Calculated properties

Crystal & Space group & Method & Calculated excess of the smallest direct bandgap over the fundamental bandgap at the DD-RSH-CAM level [eV] \\
\hline
Nb2MgO4 & Pnnm & DD-RSH-CAM with spin-orbit coupling & 0.07 \\